Formula  Symmetry  Case  Functional  Remark  Distance between the Ba-O neighbours that the load stretches most (at 37.5% tensile strain) [Å]  Distance between the Ba-O neighbours that the load stretches most (at 40% tensile strain) [Å]  Distance between the Ba-O neighbours that the load stretches most (at 42.5% tensile strain) [Å]  Distance between the Ba-O neighbours that the load stretches most (at 45% tensile strain) [Å]  Distance between the Ba-O neighbours that the load stretches most (at 47.5% tensile strain) [Å]  Distance between the Ba-O neighbours that the load stretches most (at 50% tensile strain) [Å]
BaZrO3  Pm-3m  cubic perovskite structure, in tension along [111], other stresses relaxed  r²SCAN  past the first instability in r2SCAN  3.706  3.759  3.813  3.867  3.922  3.977